Simulation summary

Crystal	System	Method	Remark	Harmonic wavenumber of the guest with the sheet held still (highest mode) [cm-1]	Harmonic wavenumber of the guest with the sheet held still (2nd highest mode) [cm-1]	Imaginary wavenumber along the path with the sheet held still [cm-1]
one Ar atom on free-standing graphene with a Stone-Wales defect	at the transition state for passing through	r2SCAN+rVV10	bonds of the sheet break open	516	346	199